crystal & symmetry & system & theory & remark & result \\
\hline
barium-doped ZrO$_2$ in the polar Pca2_1 phase, Ba on 3.12% of cation sites with compensating V_O on 1.56% of O sites & - & ε = -1% (biaxial), (111) film, Zr$_{31}$BaO$_{63}$ SQS supercell, uniform P reversal, oxygen moving across the cation planes via a Pbcm structure & HSE06 on r²SCAN+rVV10 geometries & not checked against measurements & polarisation switching barrier 148.2 meV per formula unit \\
gaseous Mo(NtBu)2H2 & - & name: bis(tert-butylimido)dihydridomolybdenum & ωB97M-V//ωB97X-D3(BJ) & - & proportion of N 2p character in the vertically ionised molecular orbital 68 %; proportion of C 2p character in the vertically ionised molecular orbital 13 %; proportion of Mo 4d character in the vertically ionised molecular orbital 9 %; rms radius of the orbital vacated by ionization without geometry relaxation 2.2 Å \\
gas-phase reaction InH3(OH2) → InH3 + H2O & - & - & CCSD(T)//PBE0-D3(BJ) & - & bond dissociation enthalpy at 298 K 42.5 kJ mol⁻¹ \\
NiAl & Pm-3m & Mo migration by the vacancy mechanism, on Al's site, paired with a vacancy of Al & r²SCAN & not checked against measurements; activation energies built on it missed their lab check & activation energy for migration in three dimensions 2.23 eV; highest saddle-point energy for solute jumps, relative to the most stable solute–vacancy pair 2.23 eV \\